{"compound": "Ru(0001) with one hcp-bound O atom per four top-layer Ru atoms (2×2 periodicity)", "system": "S atom (in C6H5S; bonded to C, and to 2 Ru of the surface) of reacted PhSH (split into C6H5S (on O and Ru) and H (on Ru)), adsorbate coverage of 0.99 per nm²", "method": "r²SCAN+rVV10", "remark": "other products may be lower", "d_S-C [Å]": 1.79, "shortest S–Ru_surf bond distance [Å]": 2.36, "maximum bond length r_max(S–Ru_surf) [Å]": 2.42, "height h above the top non-H atom of the adsorbate-free slab [Å]": 0.8}
{"compound": "adsorbate-free Co (0001) facet", "system": "S atom (in C2H5S; bonded to C, and to 3 Co of the surface) of reacted EtSH (split into C2H5S (on Co) and H (on Co)), adsorbate coverage of 1.19 per nm²", "method": "r²SCAN+rVV10", "remark": "other products may be lower", "d_S-C [Å]": 1.85, "shortest S–Co_surf bond distance [Å]": 2.18, "maximum bond length r_max(S–Co_surf) [Å]": 2.24, "height h above the top non-H atom of the adsorbate-free slab [Å]": 1.7}
{"compound": "amorphous SiO2 with 4.1 OH per nm²", "system": "S atom (in C2H5S; bonded to C, and to Si of the surface) of the adsorbed product of the step OH* + EtSH → SEt* + H2O, coverage 0.69 per nm²", "method": "r²SCAN+rVV10", "remark": "one small patch, and a learned potential made the glass; the surface is metastable, as it has a lower form; the product may have lower forms", "d_S-C [Å]": 1.85, "interatomic distance of the S-Si bond (adsorbate to substrate) [Å]": 2.10, "height h above the top non-H atom of the adsorbate-free slab [Å]": 0.0}
{"compound": "bare W(110)", "system": "S atom (in C6H5S; bonded to C, and to 3 W of the surface) of reacted PhSH (split into C6H5S (on W) and H (on W)), coverage 0.88 per nm²", "method": "r²SCAN+rVV10", "remark": "other products may be lower", "d_S-C [Å]": 1.83, "shortest S–W_surf bond distance [Å]": 2.49, "maximum bond length r_max(S–W_surf) [Å]": 2.52, "height h above the top non-H atom of the adsorbate-free slab [Å]": 1.9}